scalar-relativistic r²SCAN run on an isolated pair of neutral B and Pt atoms, lowest electronic state found, classical scattering by the repulsive part of the potential, Pt striking B at rest, by laboratory energy (remark: not checked against measurements) finished: nuclear stopping cross-section S_n(E) at E = 1905 eV = 476 eV Å², nuclear stopping cross-section S_n(E) at E = 5714 eV = 868 eV Å², nuclear stopping cross-section S_n(E) at E = 19047 eV = 1410 eV Å², nuclear stopping cross-section S_n(E) at E = 57140 eV = 1930 eV Å²
binary-encounter-Bethe (BEB) theory on Hartree-Fock orbitals with an ωB97M-V threshold run on gaseous MoF, name: molybdenum monofluoride (remark: not checked against measurements; Hartree-Fock's electronic state may differ from DFT's) finished: electron-impact ionisation rate coefficient for Maxwellian electrons at kT = 2 eV = 4.2e-16 m³/s, electron-impact ionisation rate coefficient for Maxwellian electrons at kT = 3 eV = 2.4e-15 m³/s, electron-impact ionisation rate coefficient for Maxwellian electrons at kT = 5 eV = 1.2e-14 m³/s, electron-impact ionisation rate coefficient for Maxwellian electrons at kT = 10 eV = 5e-14 m³/s
ωB97M-V/SMD//B3LYP-D4 with no outer waters and a literature proton hydration energy run on complexation of [HfCl(OH)3(H2O)2] by Cl⁻ in water that consumes H⁺ and yields [HfCl2(OH)2(H2O)2] plus H2O (remark: not checked against measurements, and ωB97M-V/SMD's mean absolute error on binding constants is 8.1 log units) finished: log K at 25 °C = 6.1, standard reaction Gibbs energy at 25 °C = -34.8 kJ mol⁻¹
scalar-relativistic ωB97M-V run on an isolated pair of neutral Ru and W atoms, lowest electronic state found, head-on collision, by centre-of-mass energy (remark: not checked against measurements; lacks spin-orbit coupling, which matters here) finished: r_min(E = 1 eV) = 1.673 Å, r_min(E = 3 eV) = 1.627 Å, r_min(E = 10 eV) = 1.516 Å, r_min(E = 30 eV) = 1.362 Å, r_min(E = 100 eV) = 1.151 Å
RPBE on r²SCAN+rVV10 geometries run on 1T-SnS2 monolayer, free-standing, with adjacent upper-face and lower-face S vacancies at minimum separation and one Cr atom (remark: the same calculation in r2SCAN+rVV10 missed its lab check) finished: E_b at the lowest-energy site, relative to the free atom (positive = bound) = 4.36 eV, transition-state energy relative to the isolated atom, for passage through the sheet = -1.46 eV, lowest-energy-site energy with respect to an adatom on the pristine monolayer = -1.44 eV, energy difference between the penetration transition state and an adatom on the pristine sheet, positive if the transition state is higher = 1.46 eV
rev-vdW-DF2//r²SCAN+rVV10 run on hydroxylated bixbyite Y2O3(111), with 3.1 bridging OH per nm², after replacing 2.1 OH per nm² by Cl, removal of one surface atom as YCl3(g), 1.94 nm² supercell (remark: not checked against measurements; an upper bound) finished: lowest removal energy found among the sites, with any ligands supplied by the surface = 11.20 eV
PBEsol (partly with r²SCAN force constants) + T-matrix and Boltzmann transport run on Si, Au interstitial (Au(i)), defect charge +1, concentration 1e20 cm⁻³, carrier-phonon scattering not included (remark: the same calculation in r2SCAN missed its lab check on dopants that give free carriers; from a small supercell, whose images affect the defect strongly; rough, as an atom is too loosely held to be harmonic) finished: lattice thermal conductivity κ_L at 200 K = 56.1 W m⁻¹ K⁻¹, lattice thermal conductivity κ_L at 400 K = 36.1 W m⁻¹ K⁻¹, lattice thermal conductivity κ_L at 600 K = 27.1 W m⁻¹ K⁻¹
PBEsol run on a (001) superlattice of perovskite SrTiO3 and BaTiO3, 2 and 2 cation planes in turn, stress-free, space group Cm, pseudocubic axes a ≤ b (remark: the same calculation in PBEsol on the r2SCAN+rVV10 structure missed its lab check; its symmetry isn't settled) finished: clamped-ion permittivity ε_∞,a = 6.09, high-frequency dielectric constant along b = 6.09, c-axis electronic dielectric constant = 6.03
ωB97M-V/SMD//B3LYP-D4 with no outer waters run on the aqueous conversion of [Bi(C2H3N3)(H2O)7]³⁺ (square antiprismatic, singlet, ligand bound by 1 ring N, protonated at ring N) to [Bi(C2H3N3)(H2O)6]³⁺ (pentagonal bipyramidal, singlet, ligand bound by 1 ring N, protonated at ring N), balanced by liquid water; ligand, in any protonation state: 1,2,4-triazole (remark: not checked against measurements) finished: ΔG° at 25 °C = 12.5 kJ mol⁻¹
optB88-vdW//r²SCAN+rVV10 run on non-crystalline HfO2 with 6.7 surface OH groups per square nanometer, reaction O-H* + SiMe3(NHSiMe3) → O-SiMe3* + SiMe3(NH2) (SiMe3(NHSiMe3) = hexamethyldisilazane), surface cell area 1.19 nm² (remark: not checked against measurements; one patch of a glass that a learned potential made) finished: E(adsorbed products) − E(separated reactants) = -1.68 eV, ΔE_r for non-interacting reactants going to non-interacting products = -0.64 eV, E_des of the gaseous product = 1.04 eV
CCSD(T)//ωB97X-D3(BJ) run on the gas-phase dissociative ionization e⁻ + GeH3(NHMe) → GeH3⁺ + NHMe + 2 e⁻ (remark: not checked against measurements) finished: 0 K thermochemical limit for the reaction = 11.28 eV
PBE0-D3(BJ) run on gas-phase reaction Ti(NMe2)2(OiPr)2 → Ti(NMe2)2(OiPr) + OiPr (remark: not checked against measurements) finished: bond dissociation enthalpy, ΔH_298 = 415.0 kJ mol⁻¹, ΔS_rxn at 298 K and 1 bar = 204 J/(mol K)
HSE06 on r²SCAN geometries run on amorphous Ga-Zn-O with Ga:Zn = 1:2, O atom (bonded to 2 Ga and 1 Zn; 2.86 Å from the defect) at an O vacancy (charge +2; the missing O was bonded to 1 Ga and 3 Zn; nearest metals Ga at 2.1 Å, Zn at 2.2 Å, Zn at 2.4 Å, Zn at 3.1 Å and Zn at 3.1 Å) (remark: such values missed their lab check; a learned potential made the glass) finished: ¹⁷O quadrupole coupling constant (C_Q) = 5.79 MHz
HSE06 run on ordered Hf0.5Zr0.5O2 [Pc], C–H complex (C(O)–H(i)), alloy with ordered site occupancies, energetically preferred defect structure taken separately for each charge (remark: not checked against measurements) finished: defect relaxation volume in charge state -1 at E_F = E_VBM = 7.1 Å3, relaxation volume for q = -1, E_F at the CBM = 5.4 Å3, sensitivity of the defect formation energy to biaxial tensile strain in the (001) plane, charge state -1, electron chemical potential at the VBM = -97 meV/%, linear coefficient of E_f(ε) for uniaxial stress in the [100] direction, ε > 0 in tension, charge state -1, ε_F at the VBM = -18 meV/%
LC-ωPBE-D3(BJ)/SMD//B3LYP-D4 with no outer waters run on aqueous conversion of [B(C6H6O7)(OH)(H2O)] (tetrahedral, singlet, ligand bound by 1 alcohol O and 1 carboxyl O, protonated at carboxyl O ×2) to [B(C6H6O7)(OH)] (trigonal planar, singlet, ligand bound by 1 alcohol O and 1 carboxyl O, protonated at carboxyl O ×2), balanced by liquid water; ligand, in any protonation state: citrate (remark: not checked against measurements) finished: ΔG° at 25 °C = -9.1 kJ mol⁻¹
r²SCAN+rVV10 run on atomic H on the bare (-111) surface of monoclinic ZrO2, surface coverage 0.75 /nm² (remark: a self-trapped state could be lower; the gap nearly closes, so it's sensitive to the cell and method) finished: shortest bond length between an H atom of the adsorbate and an O atom of the surface = 0.96 Å
HSE06 run on polar orthorhombic (Pca21) HfO2 with Al on 6.25% of the cation sites and Ta on 6.25% of the cation sites, zero pressure, one Hf28Al2Ta2O64 SQS finished: tr(ε^S)/3 (static, relative) = 22.3, static relative permittivity ε_r along the long axis a at constant strain = 18.6, ε_22^S (static) = 24.3, static relative permittivity ε_r along the polar c-axis at constant strain = 24.0
r2SCAN run on a Si dangling bond (backed by one Ge, one O and one Si) near the interface of HfO2/SiO2 on Si0.5Ge0.5(001) strained to Si, 0.7 Å into the Si0.5Ge0.5 from interface 1, the upper (001) face of Si0.5Ge0.5 against SiO2, total charge 0, reaction: Si• + H2 → Si-H + H (remark: one path at one site in one model; the released atom ends up bonded, not free; the same calculation in HSE06 missed its lab check) finished: forward activation energy = 0.85 eV, back-reaction barrier, E_b,rev = 0.67 eV, reaction energy, ΔE = 0.19 eV
transition-state theory on r²SCAN+rVV10 run on bare TiSi2(001) in the C54 phase, tetrakis(dimethylamido)hafnium adsorbed on a full inhibitor layer of acetylacetone (enol) (bound by Hacac → C5H7O2* + H*; 2.6 per nm²), less one molecule per cell,, A = 1.57 nm², P = 10 Pa (remark: not checked against measurements; the slab has a lower form; with estimated vibrations) finished: log10 of the equilibrium fractional coverage by the intact molecule at 250 °C, ignoring reactions = 0.0
harmonic transition-state theory on rev-vdW-DF2 run on reaction Ru(PhEt)(chd)* → Ru(cyclo[CH2CHCHCHCHCH])(PhEt)* + H* on Ru(0001) precovered with 7.5 NH per nm², 1.59 nm² cell, PhEt: ethylbenzene, chd: 1,3-cyclohexadiene (remark: this method missed its lab check on clean surfaces' barriers; may be too fast, as any rise to the separated fragments isn't counted) finished: log10 of the rate constant of the forward reaction in s⁻¹ at 200 °C = 5.7, log10 of the rate constant of the forward reaction in s⁻¹ at 300 °C = 6.9, log10 of the rate constant of the forward reaction in s⁻¹ at 400 °C = 7.8
r2SCAN run on stack of amorphous Al2O3 between W(110) electrodes with 6.2 extra O atoms/nm², interface ID: 2 (remark: one small model of the interface; the same calculation in HSE06 failed its lab check) finished: Φ_Bn = E_C(oxide) − E_F(metal) = 1.24 eV
ωB97M-V//ωB97X-D3(BJ) run on dissociative ionization of gas-phase AlCl(SH) by electron impact to give Al(SH)⁺ + Cl + 2e⁻ (remark: not checked against measurements) finished: 0 K thermochemical limit for the reaction = 11.73 eV
HSE06-D3//r²SCAN+rVV10 run on NO adsorbed at the bare (10-10) facet of AlN, coverage 1.08 × 10¹⁴ cm⁻², molecular state (remark: not checked against measurements) finished: E_slab+ads − E_slab − E_ads,free = -1.55 eV
RPBE run on diffusion of the Si vacancy along the (111) twin boundary in MnP-type NiSi (remark: not checked against measurements) finished: E_seg relative to the same defect in bulk NiSi (negative = bound) = -0.25 eV
PBEsol ΔSCF on r²SCAN+rVV10 geometries run on α-cristobalite SiO2(101) with 4.9 single silanols per nm², C atom (in C13H17Hf; bonded to 3 H and Hf) of the adsorbed product of the step O-H* + Hf(MeCp)2Me(OMe) → O-Hf(MeCp)2Me* + MeOH, coverage 0.61 per nm² (remark: its lab check passed, but had no case like this; the product may have lower forms) finished: C 1s binding energy (referenced to the vacuum level of the adsorbate-free surface, calibrated to one measured line) = 288.87 eV
r²SCAN+rVV10//rev-vdW-DF2 run on the reaction Zr(CH3)Cp2* → Zr(CH3)(Cp)* + (Cp)* on Si-terminated ZrSi2(021) (axes c < a < b) (remark: this method puts whole depositions too far uphill) finished: ΔE_rxn (species adsorbed separately) = -0.18 eV
RPBE//PBE0-D3(BJ) run on the gas-phase reaction SiI3OC(CH3)(CHC(CH3)(O)) → CH3CCC(CH3)O + SiI3OH (remark: the same calculation in ωB97M-V missed its lab check on main-group barriers) finished: ΔH‡_298 (single step) = 251.8 kJ mol⁻¹
B2GP-PLYP-D3(BJ)//ωB97X-D3(BJ) run on the gas-phase dissociation ZrCl4(SMe2) → ZrCl3(SMe2) + Cl (remark: not checked against measurements) finished: bond dissociation energy (BDE) at 0 K = 4.80 eV
HSE06 on r²SCAN geometries run on reduced-density amorphous InGaZnO4 (ρ = 4.75 g cm⁻³), O vacancy (charge +1; the missing O was bonded to 3 In; nearest metals In at 2.0 Å, In at 2.2 Å, In at 2.3 Å, Ga at 3.3 Å and Ga at 3.7 Å) (remark: not checked against measurements; a learned potential made the glass; this form is never the stable one in HSE06) finished: standard deviation σ of the entire In, Ga and H hyperfine pattern in ESR = 300.6 mT, residual In, Ga and H hyperfine-induced ESR width without the dominant nucleus (SD of the full spectrum about its centre) = 57.9 mT, spin participation number divided by the number of atoms in the cell (N ≈ 170) = 0.045
ωB97M-V without VV10//ωB97X-D3(BJ) run on gaseous PtOF2, name: difluorooxoplatinum finished: molecular dipole moment = 0.50 D
r2SCAN run on B2 RuAl, In dopant on a Ru site (InRu) (remark: not checked against measurements) finished: elastic dipole P, with P_ij = P δ_ij (positive for expansion of the host) = 10.9 eV
r2SCAN run on MgO, N–vacancy complex (NO–VO), lowest-energy configuration for each charge state (remark: the supercell may bias an open shell's anisotropy; not checked against measurements) finished: algebraically smallest eigenvalue of P_ij, the elastic dipole tensor, in the 0 charge state (positive if the crystal expands) = 4.7 eV, intermediate eigenvalue of the elastic dipole tensor in charge state 0 (positive for lattice expansion) = 6.3 eV, highest principal component of the elastic dipole tensor, P_max (charge state 0, positive for expansion of the host) = 6.6 eV